Simulation summary

Q: What does HSE12 give for the (112̄0) Al₅P₂As₂Sb surface (space group R3m) (6.0 Å thick film)?
A: The conduction band minimum below the vacuum level is 4.82 eV.

Task: estimate the optB88-vdW result for the (112̄0) Mg₂CdZnTe₄ surface (space group R3m) (6.7 Å thick film).
Answer: conduction band minimum below the vacuum level 3.46 eV

Q: What does BLYP+D3 give for the (010) InAl₄As₃Sb₂ surface (space group Cm) (4.2 Å thick film)?
A: The conduction band minimum below the vacuum level is 3.10 eV.

Task: estimate the PBEsol result for the (100) AgSbS₂ surface (space group Pnma) (12.4 Å thick film).
Answer: conduction band minimum below the vacuum level 4.93 eV

Task: estimate the optB86b-vdW result for the (100) surface of MgAg2TiSe4 (space group I-4) (14.8 Å film).
Answer: conduction band minimum below the vacuum level 5.27 eV

Task: estimate the HSE06+D3(BJ) result for a two-dimensional crystal of Bi₂PoSe₂ (space group R3m) (1-layer slab) (remark: doubtful).
Answer: conduction band minimum below the vacuum level 5.06 eV

Q: What does mBEEF give for the (112̄0) Li₄ZnN₂ surface (space group R3̄m) (5.4 Å thick film)?
A: The conduction band minimum below the vacuum level is 2.67 eV.

Q: What does EV93 give for the (110) ordered PbS₀.₅Se₀.₅ surface (space group I4₁/amd) (8.5 Å thick film)?
A: The conduction band minimum below the vacuum level is 2.75 eV.

Q: What does HISS give for a (110)-oriented film of Mg₂Cr₂O₇ (~15 Å thick, indexed on the ordered crystal's axes, outermost O replaced by S) (remark: doubtful: the cells may be in different spin or electronic states, so their differences needn't come from the stated change)?
A: The conduction band minimum below the vacuum level is 5.90 eV.

Task: estimate the rVV10 result for a sheet of SbSeCl (space group C2/m) (1 layer).
Answer: conduction band minimum below the vacuum level 5.03 eV

Q: What does HSE06 give for Sb substituting for Pb in a sheet of PbFAt (1 in 8) (remark: doubtful)?
A: The conduction band minimum below the vacuum level is 4.10 eV.

Task: estimate the BEEF-vdW result for the (101̄0) Cs₂InBiI₆ surface (space group R3̄) (5.1 Å thick film).
Answer: conduction band minimum below the vacuum level 4.13 eV

Task: estimate the mBEEF result for the (100) Cs₂SnCl₃Br surface (space group I4mm) (13.7 Å thick film).
Answer: conduction band minimum below the vacuum level 2.56 eV

Task: estimate the HISS result for a Bi-for-Pt substitution (next to 3 Se and 3 Te) in a sheet of Pt₃Se₄Te₂ (1 out of 9) (remark: doubtful).
Answer: conduction band minimum below the vacuum level 4.67 eV

Q: What does r2SCAN give for the (010) surface of NaC (space group Immm) (13.5 Å film)?
A: The conduction band minimum below the vacuum level is 2.00 eV.

Q: What does HSE12s give for the (010) Bi₂Te₂Se surface (space group P2₁/m) (4.3 Å thick film)?
A: The conduction band minimum below the vacuum level is 4.66 eV.

Q: What does WC give for the (001) CdAs₂ surface (space group P4₁2₁2) (15.4 Å thick film)?
A: The conduction band minimum below the vacuum level is 3.45 eV.

Q: What does r2SCAN+D3(BJ) give for a two-dimensional crystal of orthorhombic SiP₂ (space group Pnma) (1-layer slab)?
A: The conduction band minimum below the vacuum level is 4.15 eV.

Q: What does HISS give for the (110) KNa₂Sb surface (space group Fm3̄m) (10.9 Å thick film)?
A: The conduction band minimum below the vacuum level is 2.27 eV.
When KNa2Sb (cubic, Fm-3m) is measured, the electron affinity is 1 eV (p-type photocathode).

Task: estimate the HSEsol result for the (112̄0) GaSiO₃ surface (space group P3̄1m) (7.0 Å thick film).
Answer: conduction band minimum below the vacuum level 3.56 eV

Task: estimate the HSE06 result for the (001) surface of CuSbS2 (space group C2/c) (5.3 Å film) (remark: doubtful).
Answer: conduction band minimum below the vacuum level 4.35 eV
Experiment gives CuSbS2 (Pnma) an electron affinity of 3.43 eV (XPS).

Q: What does r2SCAN+SOC give for the (100) CaTl₂Br₄ surface (space group C2/m) (12.2 Å thick film)?
A: The conduction band minimum below the vacuum level is 2.88 eV.

Task: estimate the PBEsol result for the (11-20) surface of NaBeP (space group P63/mmc) (5.5 Å film).
Answer: conduction band minimum below the vacuum level 3.20 eV

Task: estimate the rVV10 result for a sheet of HgB2C8N8 (space group P-3m1) (2 layers).
Answer: conduction band minimum below the vacuum level 5.43 eV

Q: What does HSE06 give for the (110) ordered Ba₀.₂₅Sr₀.₇₅S surface (space group P4/mmm) (6.1 Å thick film)?
A: The conduction band minimum below the vacuum level is 1.37 eV.

Task: estimate the PBEsol result for the (100) surface of In3Ga2AsSb4 (space group Imm2) (8.9 Å film).
Answer: conduction band minimum below the vacuum level 4.06 eV

Task: estimate the LDA result for the (110) Ba₄AsSe₂ surface (space group Cmcm) (8.7 Å thick film).
Answer: conduction band minimum below the vacuum level 0.79 eV

Task: estimate the HSE06 result for the (110) Sr₃Pd₂As₃ surface (space group Cmcm) (8.1 Å thick film).
Answer: conduction band minimum below the vacuum level 3.20 eV

Q: What does r2SCAN give for the (010) Ba₂CN₂I₂ surface (space group C2/m) (11.9 Å thick film)?
A: The conduction band minimum below the vacuum level is 1.38 eV.

Q: What does rev-vdW-DF2 give for a two-dimensional crystal of TiS₂ (space group R3m) (2-layer) (remark: doubtful)?
A: The conduction band minimum below the vacuum level is 6.22 eV.

Q: What does HLE16 give for the (101̄0) Sr₂CaO₃ surface (space group P3̄m1) (6.1 Å thick film)?
A: The conduction band minimum below the vacuum level is 2.05 eV.

Q: What does HLE17 give for the (010) Sc₂Zr₂O₇ surface (space group C2/m) (4.4 Å thick film)?
A: The conduction band minimum below the vacuum level is 4.06 eV.